Calculated properties

compound & space group & system & theory & result \\
\hline
SrTeH6 & C2/m & - & LDA & enthalpy of formation 0.2 eV atom⁻¹ \\
(100)-oriented Rb2PdSSe surface & Imm2 & 3.7-Å-thick slab & PET-OMAD-S (machine-learned potential) & E_surf 0.6 J m-2 \\